First-principles data

crystal; symmetry; case; method; remark; total magnetic moment per cell [Bohr magnetons]; largest atomic spin magnetic moment [Bohr magnetons]
LiRuPb2O6; No. 14; Cl-on-O substitution (site 3 of 3), substituted fraction x = 1/24; HISS; -; 5.146; 1.708
Cd2HgSe3; No. 146; neutral Cd monovacancy (site 2 of 2), 24-atom simulation cell; r2SCAN+D3(BJ); doubtful: the moment doesn't fit the electron count, so bands are partly filled on this k-mesh; 1.186; 0.166